Calculated properties

According to DD-RSH-CAM, Nb on In's site in InAl3P4 (space group P-43m) (an ordered alloy) (remark: a charge may not be stable) has a lowest thermodynamically stable charge state of -1 e.